Simulation summary

At the DFT (r2SCAN) level, the (110) surface of TaMoN [P4/nmm] (4.3 Å film) shows a surface energy of 2.43 J/m2.
According to DFT (LDA), SnHfS2Te2 [P3m1] has a density of states within about 0.4 eV of the Fermi level of 0.267 states/eV per atom.